[DFT-r2SCAN] Ti5Si3 in P63/mcm, Os migration by the vacancy mechanism, on Ti's site, paired with a vacancy of Ti (remark: not checked against measurements): solute–vacancy binding energy (positive = attractive) = 0.10 eV
[transition-state theory on HSE06-D3(BJ)//r2SCAN+rVV10 with a ωB97M-V cluster correction] α-cristobalite SiO₂(101) slab with 4.9 single Si–OH groups per square nanometer of surface, reaction O-H* + WCl6 → O-WCl5* + HCl (first ligand exchange), 1.63 nm² supercell (remark: r2SCAN+rVV10 missed its lab check on barriers; a lower path may exist; this method's largest rise lies between other states): log10 of the barrier-crossing rate in s⁻¹ per vacant site from the gas phase at 100 °C and 1 Torr = -0.5, log10 of the barrier-crossing rate in s⁻¹ per vacant site from the gas phase at 200 °C and 1 Torr = -0.3, log10 of the barrier-crossing rate in s⁻¹ per vacant site from the gas phase at 300 °C and 1 Torr = -0.2, log10 of the barrier-crossing rate in s⁻¹ per vacant site from the gas phase at 400 °C and 1 Torr = -0.1, log10 of the first-order rate constant in s⁻¹ for barrier crossing from the adsorbed state at 100 °C = 3.4, log10 of the first-order rate constant in s⁻¹ for barrier crossing from the adsorbed state at 200 °C = 5.1
[PBEsol on HSE06 geometries] monoclinic HfO2 in P21/c, W on Hf's site next to a vacancy of O, charge -1, spin 3/2, on the O site with 3 Hf at a mean 2.08 Å, about C1 symmetry, nucleus: O with 3 Hf at 2.08 to 2.14 Å, 2.82 Å from the atom with the most spin: isotropic ¹⁷O hyperfine constant A_iso = -5.35 MHz, anisotropic ¹⁷O hyperfine coupling constant b (A∥ = a + 2b) = -1.03 MHz, e²qQ/h for ¹⁷O = 1.36 MHz, spin-up minus spin-down electron count in the atom's Voronoi cell = 0.031 electrons
[RPBE ΔSCF on r2SCAN+rVV10 geometries] Si-terminated bare CoSi₂(111) surface (outermost trilayer Si-Co-Si), Cl atom (bonded to Si of the surface) of reacted WOCl4 (split into Cl2OW (on Co and Si), Cl (on Si) and Cl (on Co and Si)), coverage = 0.91/nm2 (remark: its lab check passed, but had no case like this; other products may be lower): Cl 2p3/2 core-level binding energy relative to E_F (calibrated against one experimental peak) = 199.07 eV
[transition-state theory on r2SCAN+rVV10] amorphous SiOCN (hydrogen content 11 at.%, cell composition Si₄₀O₄₀N₁₈C₁₀H₁₄), reaction Si-O + HCl → Si-Cl + H-O of one molecule with one Si-O bond, scissile bond of 1.62 Å chosen to give a low-energy transition structure, attacked Si center bearing 3 O and 1 N, departing O 2-fold coordinated by Si with a bond angle of 111° (remark: not checked against measurements; the glass is a bond-switching model; rough, as the saddle's unstable mode wasn't resolved; the attacked bond doesn't fully break; no tunnelling or back reaction): base-10 logarithm of the ZPE-inclusive rate prefactor in s⁻¹ at 900 °C = 12.0
[r2SCAN on HSE06 geometries] α-aluminum oxide in #167, F-on-O substitution next to a Zr-on-Al substitution, charge -1, spin 1/2, about C1 symmetry, nucleus: O with 4 Al at 1.86 to 1.99 Å, 3.27 Å from the atom with the most spin: e²qQ/h for ¹⁷O = 2.29 MHz, spin-up minus spin-down electron count in the atom's Voronoi cell = 0.026 electrons
[DFT-r2SCAN] h-boron nitride in #194, Mg-on-B substitution next to a Mg-on-B substitution, at the measured lattice, charge 0, atom: N with 1 B at 1.46 Å, 1 N at 1.57 Å and 2 Mg at 2.03 to 2.08 Å, 1.0 Å from the defect: ground-state partial charge on nitrogen from Bader analysis = -1.44 e, shift in the QTAIM atomic charge of N from its value in the defect-free crystal = 0.78 e
[r2SCAN+rVV10//rev-vdW-DF2] the reaction cyclo[CH(CH2CH3)CH2CH2CH2CH2]* → cyclo[C(CH2CH3)CH2CH2CH2CH2]* + H* on Ir(100) (remark: not checked against measurements): energy of reaction with all species adsorbed separately = -0.34 eV